[TASK on r²SCAN+rVV10 geometries] Al(110)/w-AlN(0001)/Al(110) capacitor in short circuit, 8 cation layers thick, fcc Al strained to match the film, abrupt interfaces, single domain (remark: not checked against measurements): electric field across the film thickness (negative when opposing the polarisation) = 0.6 MV/cm
[RPBE] Pd at the Cu/TaN coincidence phase boundary, (111) plane of Cu against the Ta-terminated (0001) plane of WC-type TaN, areal solute density 1/0.66 nm⁻², commensurate 4:3 surface cells, θ = 30°, ε(TaN) = -0.6%, -0.6% (remark: the same calculation in r2SCAN missed its lab check; an idealized interface, with no sites tried inside the TaN; the conductor would break within itself first): effect of solute on work of separation, per solute atom, Rice-Wang (positive = cohesion-enhancing, negative = embrittling), TaN-side fracture surface carrying the solute = -0.75 eV
[B2GP-PLYP-D3(BJ)//ωB97X-D3(BJ)] gas-phase dissociative electron attachment e⁻ + HfCl3(StBu) → HfCl3 + StBu⁻ (remark: not checked against measurements): minimum energy thermochemically required for the reaction at 0 K = 2.11 eV
[r²SCAN ΔSCF on r²SCAN+rVV10 geometries] β-Si3N4 (0001) facet functionalized with NH2 at 6.0/nm² and NH at 6.0/nm², O atom (in C6O6W; bonded to C, and to Si of the surface) of reacted W(CO)6 (turned into C6H2NO6W (with NH2 from the slab, on Si)), surface coverage 0.67 nm⁻² (remark: its lab check passed, but had no case like this; other products may be lower): O 1s BE (vs. E_vac of the adsorbate-free surface, one-point calibration to experiment) = 536.47 eV
[r2SCAN meta-GGA] low-density amorphous InGaZnO4 (5.24 g/cm³), O atom (bonded to 2 In and 1 Ga; 2.98 Å from the defect) at interstitial H (charge +1; as a hydroxyl; nearest metals In at 2.6 Å, In at 2.7 Å, Ga at 3.0 Å, Ga at 3.1 Å and Zn at 3.1 Å) (remark: such values missed their lab check; a learned potential made the glass): oxygen-17 quadrupolar coupling C_Q = 4.90 MHz, η (EFG) = 0.65
[transition-state theory on rev-vdW-DF2//r²SCAN+rVV10] Ru(0001) (clean surface), reaction Ru(chd)(CO)3 → C9H7O3Ru* + H* (by C-H scission; Ru(chd)(CO)3 = tricarbonyl(1,3-cyclohexadiene)ruthenium) at a full inhibitor layer of bis(dimethylamino)dimethylsilane (bound by SiMe2(NMe2)2 → SiC6H17N2* + ½ H2; 1.9 per nm²), 1.57 nm² slab cell, gas phase at 10 Pa (remark: not checked against measurements; an unconfirmed saddle; no path to this product was searched; the inhibitors move aside, over an unknown barrier; with estimated vibrations): log₁₀ of the net reaction rate per surface site (s⁻¹) at 150 °C, side reactions ignored = -10.8, log₁₀ of the net reaction rate per surface site (s⁻¹) at 250 °C, side reactions ignored = -9.5, log₁₀ of the net reaction rate per surface site (s⁻¹) at 350 °C, side reactions ignored = -8.6
[scalar-relativistic r²SCAN] single gas-phase pair of neutral Ni and W atoms, lowest-energy electronic state found: highest occupied orbital eigenvalue ε_H at 1.4 Å = -4.24 eV, highest occupied orbital eigenvalue ε_H at 1.5 Å = -4.13 eV, highest occupied orbital eigenvalue ε_H at 1.6 Å = -4.07 eV, highest occupied orbital eigenvalue ε_H at 1.8 Å = -4.00 eV, highest occupied orbital eigenvalue ε_H at 2 Å = -4.00 eV
[HSE06 on r²SCAN+rVV10 geometries] antipolar orthorhombic (Pbca) Hf0.5Zr0.5O2 doped with 6.25 cat.% La, charge-compensated by oxygen vacancies on 1.56% of the O sites, in-plane lattice fixed to the polar phase's (111) plane at 0% biaxial strain, most stable orientation of this phase, one Hf15Zr15La2O63 special quasirandom structure (remark: not checked against measurements): top of the occupied states relative to that of the polar orthorhombic Pca2_1 film, anion-aligned = -0.04 eV, E_CBM − E_CBM(polar Pca21 film), aligned at the anions = 0.10 eV
[r²SCAN+rVV10] Si(111), with one H on each top Si atom, reaction Si-H* + InMe3 → Si-InMe2* + CH4 (ligand exchange on a hydrogen-ended surface), 1.15 nm² cell (remark: not checked against measurements): ΔE_ads of the pre-reaction complex (negative when bound) = -0.41 eV, E_rxn (non-interacting reactants to non-interacting products) = -1.23 eV, reaction energy from isolated reactants to adsorbed products (before desorption) = -1.42 eV, energy change on desorption of the product molecule (adsorbed → gas) = 0.19 eV
[LAK on r²SCAN geometries] amorphous In2O3, O atom (neighbours In at 2.06 Å (which has 5 O), In at 2.09 Å (5 O), In at 2.13 Å (6 O); 2.43 Å from the defect) at an O vacancy (charge +1; the missing O was bonded to 4 In; nearest metals In at 1.9 Å, In at 2.2 Å, In at 2.3 Å, In at 2.6 Å and In at 3.6 Å) (remark: not checked against measurements; a learned potential made the glass; it may ionize in a larger cell; this form is never the stable one in HSE06): contact hyperfine parameter for O-17 = -39.8 MHz, principal value of A(¹⁷O) with the smallest magnitude = -33.7 MHz, ¹⁷O hyperfine coupling A_yy (intermediate-magnitude principal value) = -34.1 MHz, ¹⁷O hyperfine principal value (largest in magnitude) = -51.7 MHz
[RPBE] ruthenium cluster containing 6 atoms, supported on tungsten(110), lowest-energy isomer identified, without surface reaction (remark: the same calculation in r2SCAN+rVV10 missed its lab check): E_b/n relative to isolated adatoms (positive = attractive) = 0.00 eV, E_detach (one atom to an isolated adatom) = -0.06 eV, formation energy per atom with respect to bulk metal = -0.15 eV, E_b = (E_slab + n E_atom − E_cluster/slab)/n = 6.13 eV, ΔE of fission into supported clusters of size 4 and 2 = 0.10 eV, ΔE of fission into supported clusters of size 3 and 3 = 0.05 eV
[optB88-vdW//rev-vdW-DF2] the reaction CH2CHCH2* → CH2CHCH* + H* on Co/Si-terminated CoSi(100) (remark: not checked against measurements): ΔE_r (each adsorbed species calculated separately) = 0.54 eV
[DFT-LDA] 8-formula-unit SrTiO3 perovskite supercell with 1 C substituted for Ti, stress-free, space group P1, pseudocubic axes a ≤ b ≤ c, single domain at 0 K and fixed strain (remark: the same calculation in r2SCAN+rVV10 missed its lab check; the cell is polar, so this may be a frozen ferroelectric's response; omits the quantum motion that keeps real SrTiO3 non-polar): smallest principal static dielectric constant ε_s,min = 71.6, second-largest eigenvalue of the total (electronic + ionic) dielectric tensor = 92.8, highest principal value of the static permittivity tensor = 113
[r²SCAN-D4//ωB97X-D3(BJ)] the product complex of the gas-phase ligand exchange TaF5 + AlH(CH3)2 → TaHF4 + Al(CH3)2F, singlet (remark: not checked against measurements): enthalpy at 298 K with respect to the infinitely separated reactants = -148.0 kJ/mol
[RPBE+D4] coincidence interface of Mo(110) with two sheets of graphene, 16:22 surface unit cell match, twist angle 6.2°, graphene strain -0.1% and -2.6% (remark: the same calculation in r2SCAN missed its lab check; an idealized interface; a lower structure may exist; its dispersion energy is unsure): W_ad = 1.18 J m⁻²
[r²SCAN+rVV10] a single Si adatom on TiN(111), with a full layer of O in the places of the next N (remark: an idealized termination): shortest adatom–O bond length at the global-minimum site = 1.84 Å, height above the topmost atom of the clean surface at the most stable adsorption site = 1.23 Å, q_Bader at the most stable adsorption site = 1.80 e, magnitude of the adatom's Hirshfeld magnetic moment (spin only) at the lowest-energy site = 0.00 μ_B
[CCSD(T)//ωB97X-D3(BJ)] gas-phase dissociation Mg(OH)(OiPr) → Mg(OH) + OiPr (remark: not checked against measurements): bond strength (BDE, 0 K) = 4.25 eV
[B3LYP-D4/C-PCM] splitting of the Ti–N bond of Ti(OH)3-NH2 (a molecular model of the oxidised surface of titanium nitride) on reaction with HCl in water, 3 extra explicit H2O, [preassociated etchant] = 1 M, via initial coordination of the entering group to the metal (remark: this method missed its lab check; a lower path may exist; the metal has fewer neighbors than in many solids, so may react far more easily than its film; the metal may hold too few waters; ωB97M-V's barriers on metals are below measured ones): free energy difference at 25 °C between the two points that fix the ωB97M-V barrier (upper minus lower) = 103.5 kJ/mol
[rev-vdW-DF2] antiparallel bilayer of PtSe2 on HfS2 midway between AbC AcB and AbC BaC stacking, bottom-up stacking notation, uppercase anions, strained into a commensurate 1×1 cell (remark: not checked against measurements): potential step (top vacuum minus bottom vacuum) = -26.7 mV
[r²SCAN+rVV10] fluorinated (0001)-oriented alpha-phase Al2O3, fluorine areal density 10.2×10¹⁴ cm⁻², reaction Al* + 3 F* + 2 CH4(g) → Al vacancy + AlF(CH3)2(g) + 2 HF(g) at a top Al atom (originally bonded to 3 F and 3 O), rebuilt surface, 1.37 nm² simulation cell (remark: this method missed its lab check on which materials etch; the starting site has a lower form; the surface has many rebuilt forms, and lower ones may exist): overall reaction energy, normalized per atom removed = 8.53 eV
[HSE06 hybrid DFT] F on O's site in amorphous In-Ga oxide (In:Ga = 1:5), mean over 6 sites with 1 In + 2 Ga around the replaced O (remark: a learned potential made the glass; not checked against measurements): reaction energy E_r for occupying the vacant O site from ½F2 (charge state going from 0 to +1, electron chemical potential at the CBM, negative if downhill) = -4.00 eV
[GGA-PBEsol] Ruddlesden-Popper Ba2SnO4, stress-free, space group I4/mmm, the ideal Ruddlesden-Popper cell's axes a ≤ b (remark: the same calculation in r2SCAN+rVV10 missed its lab check): soft TO mode frequency for E ∥ a = 113 cm⁻¹, soft TO mode frequency for E ∥ b = 113 cm⁻¹, soft-mode wavenumber along c = 155 cm⁻¹, fractional soft-mode contribution to ε_ion along a = 0.55, soft-mode fraction of the ionic dielectric constant along b = 0.55, soft-mode fraction of the ionic dielectric constant along c = 0.55
[HSE06 on r²SCAN geometries] amorphous In-Ga-Zn-O (In:Ga:Zn = 1:3:2), Zn atom (neighbours O at 1.88, 2.02, 2.09 and 2.09 Å; H at 1.77 Å; nearest metal Ga at 2.88 Å; 1.77 Å from the defect) at interstitial H (charge 0; as H on metal; nearest metals Zn at 1.8 Å, Ga at 2.4 Å, Ga at 2.6 Å, Ga at 3.1 Å and Ga at 3.3 Å) (remark: a learned potential made the glass; the isotropic part lacks core polarization; this form is never the stable one in HSE06): ⁶⁷Zn isotropic hyperfine parameter A_iso = -42.6 MHz, ⁶⁷Zn hyperfine tensor eigenvalue closest to zero = -22.3 MHz, intermediate-magnitude principal component of the zinc-67 hyperfine interaction = -48.3 MHz, zinc-67 principal hyperfine parameter A of largest magnitude = -57.1 MHz
[r²SCAN+rVV10] IL-type (ilmenite) PrAlO3, SG R-3, σ_ij = 0 (remark: not checked against measurements; the ilmenite-type cell's phonons weren't tested): average Pr bond length = 2.372 Å, effective coordination number (ECoN) of Pr = 5.3, average Al bond length = 1.946 Å, effective coordination number (ECoN) of Al = 6
[transition-state theory on r²SCAN+rVV10] amorphous Na2Si2O5, reaction Si-O + H2O → Si-OH + H-O of one molecule with one Si-O bond, at one 1.57 Å bond picked for a low transition state, with the attacked Si bonded to 4 O, and the leaving O to 1 Si and 3 Na at angles of 92°, 100° and 147° to the bond (remark: not checked against measurements; a learned potential made the glass; other bonds change too; includes the molecule's move from another atom, where it may react more easily; the attacked bond doesn't fully break; no tunnelling or back reaction): log10 of the pre-exponential factor in s⁻¹ at 25 °C, including the zero-point contribution = 14.6, log10 of the pre-exponential factor in s⁻¹ at 400 °C, including the zero-point contribution = 13.7, log10 of the pre-exponential factor in s⁻¹ at 900 °C, including the zero-point contribution = 13.4
[RPBE + harmonic transition-state theory on rescaled r²SCAN geometries and vibrations] Ni3Si (Pm-3m), B migration by the interstitial mechanism (remark: not checked against measurements; most of the impurity would be trapped at vacancies, so a measured diffusivity would be lower): log₁₀ D (D in m²/s) at 100 °C = -22.7, log₁₀ D (D in m²/s) at 400 °C = -14.9, log₁₀ D (D in m²/s) at 800 °C = -11.3, effective activation energy of diffusivity, −k_B d(ln D)/d(1/T), at 400 °C = 1.29 eV, log₁₀ of the diffusivity prefactor in m²/s at 400 °C = -5.3
[DFT-LDA] rutile modification of TiO2, (101) film strained 25% of the way to the lattice of RuO2, space group P21/c, the ideal rutile cell's axes (remark: the same calculation in PBEsol on the r2SCAN+rVV10 structure missed its lab check): ion-clamped dielectric constant in the a direction = 7.49, ε_∞ along b = 7.43, ε_∞ along c = 8.85
[PBE0-D3(BJ)] gas-phase reaction ScCp2(tBu) → ScCp2 + tBu: r(Sc-C), leaving ligand, reactant geometry = 2.263 Å, total bond order to the leaving ligand (Wiberg-Mayer analysis) = 0.64, compliance-based force constant of the bond that breaks = 134 N/m, Bader charge of the leaving ligand in the reactant = -0.57 e, electronic bond dissociation energy without fragment relaxation = 274 kJ/mol
[r²SCAN+rVV10] Ca/Zr co-doped zinc-blende AlN (12.5% Ca and 12.5% Zr, as fractions of cation sites), cell and ions relaxed to zero stress, single Al36Ca6Zr6N48 SQS cell: Al effective coordination number = 3.9, average bond length of Al = 1.911 Å, Zr effective coordination number = 4.0, average bond length of Zr = 2.059 Å, Ca effective coordination number = 4.0, average bond length of Ca = 2.261 Å
[ωB97M-V/C-PCM//B3LYP-D4] hydrolysis of the Si–O bond of Si(CH3)2(OH)-OSiH3 (a low-k organosilicate cluster model) in aqueous solution, pure water, 3 explicit water molecules added, via the associative pathway (remark: this method missed its lab check): Gibbs energy of activation at 25 °C taken as the largest increase from the reactants or any preceding minimum = 137.2 kJ/mol, log10(k_Eyring/s⁻¹) per bond at 25 °C in pure water = -11.2
[GGA-PBEsol] Ag (Fm-3m, No. 225), exchange of a solute Ta atom with a neighboring Ag vacancy, jump distance 2.9 Å, fractional displacement (0, 0.5, 0.5) (remark: not checked against measurements; not relaxed in its magnetic state): activation barrier for the jump = 0.96 eV
[ωB97M-V/SMD//B3LYP-D4] reaction of HBr with Ga(OH)2(H2O)–PH2 (model compound for GaP) that cleaves the Ga–P linkage in aqueous solution, 3 extra explicit H2O, [preassociated etchant] = 1 M, via initial coordination of the entering group to the metal (remark: this method missed its lab check; includes the metal's uptake of water; the metal may hold too few waters): Gibbs energy change ΔG for forming the prereaction complex from the separated reactants at 25 °C = -29.1 kJ/mol, relative Gibbs energy of TS1 (Ga-Br formation, 25 °C, separated reactants taken as zero) = -13.1 kJ/mol, G(first intermediate) − G(separated reactants) at 25 °C (intermediate with the bond intact and a new non-water group on the metal) = -47.5 kJ/mol, G(TS2, 3 H transfers) − G(separated reactants) at 25 °C = 25.9 kJ/mol, ΔG(separated reactants → Int2) at 25 °C, with the bond still intact and a new ligand other than water on the metal = -26.0 kJ/mol, product-complex free energy at 25 °C, referenced to the free reactants = -43.4 kJ/mol